DFT results

Task: estimate the DFT (PBEsol) result for interstitial O at the coherent interface of C54 TiSi2(001) with O-terminated α-quartz SiO2(0001) (one solute atom per 0.59 nm², matched at 1:1 surface cells, rotated by 0.1°, SiO2 strained by -2.9% and -3.4%, with a the shortest axis and c the longest) (remark: the same calculation in r2SCAN missed its lab check; an idealized interface, with no sites tried inside the SiO2; the fracture surfaces are metastable; the conductor would break within itself first; the bare oxygen-rich face may have a lower form).
Answer: Rice-Wang embrittlement energy per solute atom, signed negative for embrittlers and positive for cohesion enhancers, solute ending up on the TiSi₂ fracture surface -1.08 eV

Q: What does transition-state theory on HSE06-D3(BJ)//r²SCAN+rVV10 give for the reaction Ge-H* + AsH3 → Ge-AsH2* + H2 on H-terminated Si₀.₅Ge₀.₅(100)-(2×1) (one H per dimer atom) (supercell area 1.22 nm², p_gas = 10 Pa) (remark: r2SCAN+rVV10 missed its lab check on sticking probabilities; one random arrangement of the alloy; with estimated vibrations)?
A: The log10(net TOF / s⁻¹) at 150 °C, without competing reactions is -17.8, the log10(net TOF / s⁻¹) at 250 °C, without competing reactions is -14.1, the log10(net TOF / s⁻¹) at 350 °C, without competing reactions is -11.5 and the log10(net TOF / s⁻¹) at 450 °C, without competing reactions is -9.6.

Task: estimate the DFT (r2SCAN) result for a Ga atom (bonded to 5 O; 3.70 Å from the defect) at an O vacancy holding one H (charge -1; as H on metal; the missing O was bonded to 1 Ga and 3 Zn; nearest metals Zn at 1.7 Å, Zn at 1.8 Å, Zn at 2.3 Å, Ga at 2.8 Å and In at 3.5 Å) in amorphous In-Ga-Zn oxide (In:Ga:Zn = 1:2:1) (remark: not checked against measurements; a learned potential made the glass; metals trap two of the electrons, and in HSE06 such forms are almost never as stable as charge +1; without the cell's charged background, about 0.2 eV higher per unit of positive charge; with the core hole its sign may differ).
Answer: ΔEB(Ga 1s, initial state) with respect to the pristine-film Ga average -0.44 eV and defect-induced initial-state shift in the Ga 1s binding energy of the same atom -0.15 eV

Q: What does optB88-vdW//r²SCAN+rVV10 give for the reaction N-H* + Ru(EtCp)2 → N-Ru(EtCp)* + EtCpH (Ru(EtCp)2 = bis(ethylcyclopentadienyl)ruthenium) at a full inhibitor layer of 2,2,6,6-tetramethyl-3,5-heptanedione (enol) (bound by Hthd + NH2* → C11H19O2* + NH3; 1.7 per nm²), less one molecule per cell, on amorphous Si3N4 with 4.3 NH2 and 4.3 NH per nm² (1.16 nm² cell) (remark: not checked against measurements; its edge-sharing tetrahedra may be unusually reactive; one patch of a glass that a learned potential made; the reference layer relaxed to a lower form; the slab has a lower form)?
A: The transition-state energy referenced to the reactants at infinite separation is 1.09 eV, the change in transition-state energy on inhibition, inhibited minus uninhibited, most favourable site on each surface is -0.20 eV, the ΔE_rxn (separated reactants → adsorbed products) is 0.36 eV and the ΔEr for non-interacting reactants going to non-interacting products is 2.21 eV.

Q: What does r²SCAN with half a core hole give for an O atom (neighbours Ga at 1.88 Å (which has 4 O), Zn at 2.04 Å (3 O), In at 2.12 Å (5 O), Zn at 2.15 Å (5 O); 2.56 Å from the defect) at an O vacancy (charge 0; the missing O was bonded to 2 In and 2 Zn; nearest metals In at 1.8 Å, Zn at 2.0 Å, Zn at 2.1 Å, In at 2.4 Å and Zn at 3.2 Å) in amorphous In-Ga-Zn oxide (In:Ga:Zn = 3:1:1) (remark: such values missed their lab check; a learned potential made the glass)?
A: The O K-edge NEXAFS onset shift referenced to the same atom without the defect is -0.96 eV and the O K-edge NEXAFS centroid shift referenced to the same atom without the defect is -0.30 eV.

Q: What does DFT (r2SCAN) give for interstitial H in amorphous In-Ga-Zn-O with an In:Ga:Zn atomic ratio of 1:1:2 (remark: a learned potential made the glass; not checked against measurements; the RPA puts such levels lower in energy; some of its traps are shallow in r2SCAN, and may ionise in a larger cell)?
A: The site-to-site variation (standard deviation) of the +1/-1 defect level is 0.21 eV and the standard deviation over sites of the transition level ε(+1/-1), including any exothermic hop at each charge is 0.21 eV.

Q: What does ωB97M-V//r²SCAN+rVV10 give for tris(dimethylamino)silane adsorbed on a full inhibitor layer of (dimethylamino)trimethylsilane (bound by SiMe3(NMe2) + H* → SiC3H9* + C2H7N; 2.8 per nm²) on amorphous SiO₂ with 4.1 OH/nm² (1.45 nm² supercell) (remark: not checked against measurements; one patch of a glass that a learned potential made; the slab has a lower form)?
A: The adsorption energy for molecular (undissociated) adsorption, negative if favorable is -0.73 eV.

Q: What does RPA@PBEsol//r²SCAN+rVV10 give for RuO₄ on clean Ru(0001) (intact molecule, surface coverage 0.99 nm^-2) (remark: not checked against measurements; partly dissociated, with a bond stretched by over 18%; at best metastable, as a reacted form is lower in r2SCAN+rVV10)?
A: The electronic adsorption energy ΔE_ads, exothermic negative is -4.92 eV.

Q: What does HSE06//r²SCAN+rVV10 give for the removal of one surface atom as SiF2(g) on Si(111), H-capped at every top Si atom, with F in place of 7.8 H per nm² (1.15 nm² surface cell) (remark: not checked against measurements; an upper bound)?
A: The lowest-energy removal cost among the sites examined, any ligands taken off the surface is 5.09 eV.

Q: What does DFT (PBEsol) give for the 1/2⟨110⟩ edge dislocation in Au (Fm-3m) (Burgers vector 1/2⟨110⟩, line along ⟨112⟩, glide plane (111), dipole array with cores 26 Å apart) (remark: not checked against measurements)?
A: The lowest Voronoi volume change per atom with respect to the bulk, dislocation core is -1.4 %, the most positive relative deviation of a core atom's Voronoi cell volume from its bulk value is 5.3 % and the edge-component core width (25%–75% of the slip) is 11.9 Å.

Task: estimate the rev-vdW-DF2 result for SiCl₃CH₃ on the Si-terminated IrSi(011) surface (axes b < a < c).
Answer: adsorption zero-point energy difference, adsorbed minus free state 0.01 eV, net QTAIM charge on the adsorbate -0.01 e, ΔWF on adsorption, 1.57 nm² per adsorbate -0.12 eV and wavenumber of the stiffest harmonic adsorbate mode 3034 cm^-1

Task: estimate the PBE0-D3(BJ) on r²SCAN+rVV10 geometries result for the reaction Si-O + H2O → Si-OH + H-O of one molecule with one Si-O bond in organosilicate glass (SiCOH) with 25% of the bridging O atoms replaced by CH₂ (Si₃₂C₁₆O₄₈H₃₂ supercell) (search over bonds of this kind, lowest result) (remark: barely checked against measurements; the glass is a bond-switching model; probably about 0.2 eV too low, to judge by coupled cluster on molecules).
Answer: energy of the transition state with respect to the separated reactants (free molecule and glass) 0.82 eV

Q: What does DD-r²SCAN give for an oxygen dopant on a nitrogen site in BN (F-43m, cubic) (spin magnetic moments of 1 and 0 μB in charge states 0 and -1, respectively) (remark: one charge is never the lowest (negative U); such values missed their lab check)?
A: The vertical photoionization energy for electron emission from charge state -1 is 2.94 eV and the vertical luminescence energy for valence-band hole capture, initial defect charge -1 is 3.74 eV.

Task: estimate the HSE06-D3(BJ)//r²SCAN+rVV10 result for the reaction Cu* + TiCl4(g) → [1 Ti in Cu's place, with 2 Cl adsorbed]* + CuCl2(g) at a top Cu atom (originally bonded to 3 O) on CuO (111) surface, no adsorbates (1.39 nm² surface cell) (remark: not checked against measurements; another spin state is close in energy; r2SCAN+rVV10 distorts this crystal's cell).
Answer: conversion reaction energy -1.60 eV

Q: What does optB88-vdW//rev-vdW-DF2 give for decomposition of adsorbed HCOOH to adsorbed HCO and adsorbed OH on the Mo(110) surface (remark: the same calculation in rev-vdW-DF2 missed its lab check)?
A: The forward barrier Ea,fwd, referenced to the adsorbed reactant is 0.22 eV and the ETS − E(gas-phase reactant) is -1.50 eV.

Q: What does r²SCAN with HSE06 band edges + a polaron self-interaction correction give for a lanthanum dopant on an indium site in ordered In₀.₁₂₅Al₀.₈₇₅N (Cm, monoclinic) (ordered phase of the alloy)?
A: The 0–0 transition energy for electron capture starting from charge state +1 is 3.48 eV, the structural relaxation energy after a defect of charge +1 captures an electron is 0.66 eV, the average phonon energy ⟨ħω⟩ for electron trapping at a defect of charge +1 is 69 meV, the lower bound on the Huang–Rhys factor S for electron capture in charge state +1 is 9.5, the classical activation energy for non-radiative electron capture by a centre of charge +1 is 3.03 eV and the spectral width of the emission at T = 300 K (e⁻ capture, initial q = +1) is 0.54 eV.